First-principles data

Formula; System; Functional; Remark; Si 2p binding energy shift with respect to the average in the interior of defect-free silicon [eV]; Initial-state term of the Si 2p XPS chemical shift, measured from the mean peak position within the Si layer of the defect-free model [eV]; Si 2p XPS shift, screening part (ref. average peak position inside defect-free silicon) [eV]
SiO2 on Si(001); "Si atom (bonded to 3 Si at 2.35 to 2.40 Å; 0.0 Å from the defect's centre; 0.4 Å into the Si from the interface) at a Si dangling bond (backed by three Si, a model of the Pb1 centre) (charge -1; 0.4 Å into the Si from the interface) in a stack"; PBEsol ΔSCF on HSE06 geometries; "atoms' shifts narrowly missed their lab check; one small model of the interface; the frozen core made Si's shifts 12% too large in test molecules"; -1.31; -1.38; 0.07